DFT results

At the LAK on r²SCAN geometries level, an O atom (bonded to 1 In and 2 Ga; to 1 In, 2 Ga and 1 Zn without the defect; 3.29 Å from the defect) at an O vacancy holding one H (charge +1; as H on metal; the missing O was bonded to 1 In, 1 Ga and 1 Zn; nearest metals In at 2.1 Å, Zn at 2.4 Å, Ga at 3.3 Å, In at 3.5 Å and Zn at 3.7 Å) in low-density amorphous InGaZnO4 (5.24 g/cm³) (remark: such values missed their lab check; a learned potential made the glass; includes a lasting rearrangement of the glass) shows a NQCC C_Q for ¹⁷O of 3.78 MHz.

At the LAK on r²SCAN geometries level, an O atom (bonded to 1 In and 2 Ga; 3.25 Å from the defect) at an O vacancy holding one H (charge -1; as H on metal; the missing O was bonded to 2 In and 1 Ga; nearest metals Ga at 1.5 Å, In at 1.7 Å, In at 2.3 Å, Ga at 3.8 Å and In at 3.9 Å) in amorphous In-Ga-Zn oxide (In:Ga:Zn = 2:1:1) (remark: such values missed their lab check; a learned potential made the glass; metals trap two of the electrons, and in HSE06 such forms are almost never as stable as charge +1) shows a NQCC C_Q for ¹⁷O of 4.54 MHz.

At the r2SCAN level, an O atom (bonded to 2 In and 2 Zn at 2.03 to 2.23 Å) in amorphous In-Ga-Zn oxide (In:Ga:Zn = 5:1:6) (defect-free, quenched sample 3) (remark: such values missed their lab check; a learned potential made the glass) shows a NQCC C_Q for ¹⁷O of 2.59 MHz and a quadrupolar asymmetry of 0.05.

At the HSE06 on r²SCAN geometries level, an O atom (bonded to 3 In; 3.89 Å from the defect) at an O vacancy holding one H (charge -1; as H on metal; the missing O was bonded to 1 In, 1 Ga and 1 Zn; nearest metals Ga at 1.8 Å, Zn at 2.0 Å, In at 2.5 Å, Zn at 3.0 Å and Zn at 3.3 Å) in amorphous indium gallium zinc oxide with an atomic ratio of In:Ga:Zn = 2:1:2 (remark: such values missed their lab check; a learned potential made the glass; it may ionize in a larger cell; metals trap two of the electrons, and in HSE06 such forms are almost never as stable as charge +1; includes a lasting rearrangement of the glass) shows a NQCC C_Q for ¹⁷O of 5.14 MHz.

At the HSE06 on r²SCAN geometries level, an O atom (bonded to 3 Ga; 3.18 Å from the defect) at an O vacancy (charge 0; the missing O was bonded to 3 Ga; nearest metals Ga at 1.5 Å, Ga at 1.7 Å, Ga at 2.0 Å, Ga at 2.8 Å and Ga at 3.1 Å) in amorphous Ga2O3 (a-Ga2O3) (remark: such values missed their lab check; a learned potential made the glass) shows a NQCC C_Q for ¹⁷O of 4.99 MHz.

According to LAK on r²SCAN geometries, an O atom (bonded to 2 In and 1 Ga at 1.93 to 2.15 Å) in amorphous In-Ga oxide (In:Ga = 1:2) (defect-free, quenched sample 1) (remark: such values missed their lab check; a learned potential made the glass) has a NQCC C_Q for ¹⁷O of -2.77 MHz.

According to LAK on r²SCAN geometries, an O atom (bonded to 1 In and 3 Zn at 1.84 to 2.54 Å) in amorphous ternary oxide containing indium and zinc in a mole ratio of 1 to 5 (pristine, quenched model 2) (remark: such values missed their lab check; a learned potential made the glass) has a NQCC C_Q for ¹⁷O of -2.44 MHz.

At the r2SCAN level, an O atom (bonded to 3 Ga; 2.92 Å from the defect) at an O vacancy (charge +2; the missing O was bonded to 3 Ga; nearest metals Ga at 2.0 Å, Ga at 2.1 Å, Ga at 2.2 Å, Zn at 2.7 Å and Zn at 3.1 Å) in amorphous In-Ga-Zn oxide (In:Ga:Zn = 1:2:1) (remark: such values missed their lab check; a learned potential made the glass) shows a NQCC C_Q for ¹⁷O of 5.88 MHz and a quadrupolar asymmetry of 0.27.

At the LAK on r²SCAN geometries level, an O atom (bonded to 2 In and 1 Ga at 1.84 to 2.18 Å) in amorphous indium gallium zinc oxide with an atomic ratio of In:Ga:Zn = 3:1:2 (pristine, quenched model 2) (remark: such values missed their lab check; a learned potential made the glass) shows a NQCC C_Q for ¹⁷O of 4.16 MHz.

According to r2SCAN, an O atom (bonded to 3 In at 2.01 to 2.14 Å) in amorphous ternary oxide containing indium and zinc in a mole ratio of 2 to 1 (pristine, quenched model 2) (remark: such values missed their lab check; a learned potential made the glass) has a NQCC C_Q for ¹⁷O of 5.31 MHz and a quadrupolar asymmetry of 0.32.

According to r2SCAN, an O atom (bonded to 2 In and 1 Zn; 3.38 Å from the defect) at an O vacancy holding one H (charge -1; as H on metal; the missing O was bonded to 3 In; nearest metals In at 1.4 Å, In at 2.1 Å, In at 2.3 Å, Zn at 2.9 Å and Zn at 3.3 Å) in amorphous indium gallium zinc oxide with an atomic ratio of In:Ga:Zn = 4:2:3 (remark: such values missed their lab check; a learned potential made the glass; it may ionize in a larger cell; metals trap two of the electrons, and in HSE06 such forms are almost never as stable as charge +1) has a NQCC C_Q for ¹⁷O of 4.83 MHz and a quadrupolar asymmetry of 0.61.

According to r2SCAN, an O atom (bonded to 4 Zn; 3.27 Å from the defect) at an O vacancy (charge +2; the missing O was bonded to 1 In, 2 Ga and 1 Zn; nearest metals Zn at 2.3 Å, In at 2.6 Å, Ga at 2.8 Å, Ga at 2.9 Å and Ga at 3.1 Å) in amorphous indium gallium zinc oxide with an atomic ratio of In:Ga:Zn = 1:3:6 (remark: such values missed their lab check; a learned potential made the glass; the sign means little, as η is near 1) has a NQCC C_Q for ¹⁷O of -1.50 MHz and a quadrupolar asymmetry of 0.97.

At the r2SCAN level, an O atom (bonded to 2 In, 1 Ga and 1 Zn at 2.00 to 2.33 Å) in amorphous indium gallium zinc oxide with an atomic ratio of In:Ga:Zn = 10:1:1 (pristine, quenched model 1) (remark: such values missed their lab check; a learned potential made the glass) shows a NQCC C_Q for ¹⁷O of 4.25 MHz and a quadrupolar asymmetry of 0.09.

At the r2SCAN level, an O atom (bonded to 2 In and 1 Ga; 2.77 Å from the defect) at an O vacancy holding two H (charge 0; as two H on metals; the missing O was bonded to 1 In and 2 Ga; nearest metals Ga at 1.8 Å, In at 2.2 Å, Ga at 2.5 Å, Ga at 2.9 Å and Ga at 3.5 Å) in amorphous ternary oxide containing indium and gallium in a mole ratio of 3 to 1 (remark: such values missed their lab check; a learned potential made the glass) shows a NQCC C_Q for ¹⁷O of 5.02 MHz and a quadrupolar asymmetry of 0.67.

According to r2SCAN, an O atom (bonded to 3 In and 1 Ga at 1.85 to 2.41 Å) in amorphous indium gallium zinc oxide with an atomic ratio of In:Ga:Zn = 5:1:3 (pristine, quenched model 4) (remark: such values missed their lab check; a learned potential made the glass) has a NQCC C_Q for ¹⁷O of -2.73 MHz and a quadrupolar asymmetry of 0.75.

At the HSE06 on r²SCAN geometries level, an O atom (bonded to 2 In and 2 Zn; 2.92 Å from the defect) at interstitial H (charge +1; as a hydroxyl; nearest metals Zn at 2.4 Å, In at 2.5 Å, Zn at 2.6 Å, In at 2.6 Å and In at 2.7 Å) in amorphous In-Zn oxide (In:Zn = 1:1) (remark: such values missed their lab check; a learned potential made the glass) shows a NQCC C_Q for ¹⁷O of 2.69 MHz.

According to r²SCAN with semicore states, an O atom (bonded to 3 In at 2.01 to 2.09 Å) in amorphous In2O3 (defect-free, quenched sample 3) (remark: such values missed their lab check; a learned potential made the glass) has a NQCC C_Q for ¹⁷O of 4.77 MHz.

According to r2SCAN, an O atom (bonded to 2 In and 1 Zn; 3.49 Å from the defect) at an O vacancy holding one H (charge -1; as H on metal; the missing O was bonded to 1 In, 1 Ga and 2 Zn; nearest metals In at 1.7 Å, In at 2.1 Å, Zn at 2.2 Å, Ga at 2.7 Å and Zn at 3.2 Å) in amorphous indium gallium zinc oxide with an atomic ratio of In:Ga:Zn = 1:1:2 (remark: such values missed their lab check; a learned potential made the glass; metals trap two of the electrons, and in HSE06 such forms are almost never as stable as charge +1; includes a lasting rearrangement of the glass) has a NQCC C_Q for ¹⁷O of 2.78 MHz and a quadrupolar asymmetry of 0.08.

At the HSE06 on r²SCAN geometries level, an O atom (bonded to 1 Ga and 2 Zn; 3.06 Å from the defect) at an O vacancy (charge 0; the missing O was bonded to 1 Ga and 2 Zn; nearest metals Ga at 1.6 Å, Zn at 1.7 Å, Zn at 2.4 Å, Zn at 2.8 Å and Zn at 2.8 Å) in amorphous ternary oxide containing gallium and zinc in a mole ratio of 1 to 5 (remark: such values missed their lab check; a learned potential made the glass; the sign means little, as η is near 1) shows a NQCC C_Q for ¹⁷O of -3.56 MHz.

At the HSE06 on r²SCAN geometries level, an O atom (bonded to 1 In and 3 Zn; 2.61 Å from the defect) at an O vacancy (charge 0; the missing O was bonded to 1 In, 1 Ga and 2 Zn; nearest metals Ga at 1.6 Å, In at 1.7 Å, Zn at 2.4 Å, Zn at 2.5 Å and Zn at 3.5 Å) in amorphous In-Ga-Zn oxide (In:Ga:Zn = 4:1:1) (remark: such values missed their lab check; a learned potential made the glass) shows a NQCC C_Q for ¹⁷O of -1.64 MHz.

At the HSE06 on r²SCAN geometries level, an O atom (bonded to 3 Ga; 2.96 Å from the defect) at an O vacancy (charge 0; the missing O was bonded to 1 In and 2 Ga; nearest metals Ga at 1.3 Å, Ga at 1.6 Å, In at 2.2 Å, In at 3.4 Å and Ga at 3.4 Å) in amorphous indium gallium zinc oxide with an atomic ratio of In:Ga:Zn = 1:4:1 (remark: such values missed their lab check; a learned potential made the glass) shows a NQCC C_Q for ¹⁷O of 6.19 MHz.

At the LAK on r²SCAN geometries level, an O atom (neighbours Ga at 1.83 Å (which has 3 O), Ga at 1.94 Å (4 O), Zn at 2.07 Å (4 O); 1.97 Å from the defect) at an O vacancy holding one H (charge +1; as H on metal; the missing O was bonded to 3 Ga; nearest metals Ga at 1.7 Å, Ga at 1.9 Å, Ga at 2.0 Å, Zn at 3.5 Å and Zn at 3.5 Å) in amorphous indium gallium zinc oxide with an atomic ratio of In:Ga:Zn = 1:3:2 (remark: such values missed their lab check; a learned potential made the glass) shows a NQCC C_Q for ¹⁷O of 6.04 MHz and a quadrupolar asymmetry of 0.30.

According to HSE06 on r²SCAN geometries, an O atom (bonded to 3 In and 1 Zn; 3.46 Å from the defect) at an O vacancy holding two H (charge +2; as one H on metal and a hydroxyl; the missing O was bonded to 4 In and 1 Zn; nearest metals Zn at 2.0 Å, In at 2.3 Å, In at 2.6 Å, In at 2.7 Å and In at 2.8 Å) in amorphous ternary oxide containing indium and zinc in a mole ratio of 5 to 1 (remark: such values missed their lab check; a learned potential made the glass) has a NQCC C_Q for ¹⁷O of -3.41 MHz.

At the r2SCAN level, an O atom (bonded to 2 In and 1 Ga; 3.91 Å from the defect) at interstitial H (charge -1; as H on metal; nearest metals Ga at 1.5 Å, In at 1.9 Å, In at 3.1 Å, Ga at 3.2 Å and Ga at 3.2 Å) in amorphous ternary oxide containing indium and gallium in a mole ratio of 1 to 1 (remark: such values missed their lab check; a learned potential made the glass; usually not the lowest form at this charge) shows a NQCC C_Q for ¹⁷O of 5.52 MHz and a quadrupolar asymmetry of 0.08.

According to r2SCAN, an O atom (bonded to 1 In and 3 Zn; 3.99 Å from the defect) at interstitial H (charge -1; as H on metal; nearest metals Zn at 1.7 Å, In at 1.9 Å, Zn at 2.5 Å, In at 2.9 Å and Zn at 3.2 Å) in amorphous In-Ga-Zn oxide (In:Ga:Zn = 1:1:4) (remark: such values missed their lab check; a learned potential made the glass; usually not the lowest form at this charge) has a NQCC C_Q for ¹⁷O of -0.98 MHz and a quadrupolar asymmetry of 0.86.

According to LAK on r²SCAN geometries, an O atom (bonded to 1 In and 2 Ga; 2.85 Å from the defect) at interstitial H (charge +1; as a hydroxyl; nearest metals Ga at 2.4 Å, Ga at 2.7 Å, In at 2.8 Å, Ga at 3.1 Å and Ga at 3.4 Å) in amorphous indium gallium zinc oxide with an atomic ratio of In:Ga:Zn = 3:2:1 (remark: such values missed their lab check; a learned potential made the glass) has a NQCC C_Q for ¹⁷O of 5.64 MHz.

According to LAK on r²SCAN geometries, an O atom (bonded to 3 Zn; to 4 Zn without the defect; 3.53 Å from the defect) at interstitial H (charge +1; as a hydroxyl; nearest metals Zn at 2.5 Å, Zn at 2.5 Å, Zn at 2.5 Å, Zn at 2.9 Å and Ga at 2.9 Å) in amorphous ternary oxide containing gallium and zinc in a mole ratio of 1 to 2 (remark: such values missed their lab check; a learned potential made the glass) has a NQCC C_Q for ¹⁷O of 4.71 MHz.

According to r²SCAN with semicore states, an O atom (bonded to 1 In and 3 Zn at 1.97 to 2.18 Å) in amorphous indium gallium zinc oxide with an atomic ratio of In:Ga:Zn = 2:1:3 (pristine, quenched model 1) (remark: such values missed their lab check; a learned potential made the glass) has a NQCC C_Q for ¹⁷O of -2.16 MHz.

At the LAK on r²SCAN geometries level, an O atom (bonded to 3 In and 1 Zn; 2.65 Å from the defect) at an O vacancy holding one H (charge -1; as H on metal; the missing O was bonded to 2 In and 2 Zn; nearest metals Zn at 1.9 Å, Zn at 2.0 Å, In at 2.2 Å, In at 2.4 Å and Zn at 3.3 Å) in amorphous In-Zn oxide (In:Zn = 1:2) (remark: such values missed their lab check; a learned potential made the glass; it may ionize in a larger cell; metals trap two of the electrons, and in HSE06 such forms are almost never as stable as charge +1) shows a NQCC C_Q for ¹⁷O of 3.07 MHz.